Simulation summary

bare Si0.5Ge0.5(100), with buckled dimers (p(2×2)), B atom (in BCl2; bonded to 2 Cl, and to Ge of the surface) of reacted BCl3 (split into BCl2 (on Ge) and Cl (on Si)), coverage 0.82 per nm²; r2SCAN ΔSCF on r2SCAN+rVV10 geometries (remark: not checked against measurements; one random arrangement of the alloy; other products may be lower; less sure, as electrons probably drifted into a level that the hole pulls down); B 1s chemical shift referenced to the boron atom bonded to 3 Cl in the free BCl3 molecule -3.81 eV; final-state contribution to the B 1s core-level shift relative to B bonded to 3 Cl in gas-phase BCl3 -2.95 eV
bromellite (beryllia), pair made of B at the Be position and B at the Be position, charge 0, atom: B with 3 O at 1.51 to 1.69 Å and 1 B at 1.73 Å, part of the defect; PBEsol ΔSCF on r2SCAN geometries (remark: such values missed their lab check, which had only other elements); B 1s core-level shift with respect to B_Be in the +1 charge state -2.71 eV
(111) face of TiN with NH filling all positions of the missing next nitrogen layer, B atom (bonded to 3 F, and to N of the surface) of intact adsorbed BF3, coverage 1.08 per nm²; RPBE ΔSCF on r2SCAN+rVV10 geometries (remark: not checked against measurements; an idealized termination); shift in B 1s core ionisation energy (binding energy plus adsorbate-free surface work function) relative to boron attached to 3 F in BF3 gas -7.08 eV
AlN (aluminium nitride), pair made of Y at the Al position and B at the Al position, charge 0, atom: B with 3 N at 1.47 to 1.55 Å, part of the defect; HSE06 ΔSCF on r2SCAN geometries (remark: such values missed their lab check, which had only other elements); B 1s core-level shift with respect to B_Al in the 0 charge state -0.14 eV
4H-carborundum, pair made of S at the C position and B at the Si position, 4H polytype, charge +1, on the Si site with 4 C at 1.88 to 1.89 Å and the C site with 4 Si at 1.88 to 1.90 Å, atom: B with 3 C at 1.69 Å and 1 S at 2.07 Å, part of the defect; r2SCAN ΔSCF (remark: such values missed their lab check, which had only other elements); B 1s core-level shift with respect to B_Si in the -1 charge state 1.42 eV; initial-state B 1s binding-energy shift with respect to the B_Si defect with charge -1 1.25 eV; final-state screening term in ΔEB(B 1s) relative to B_Si(q = -1) 0.17 eV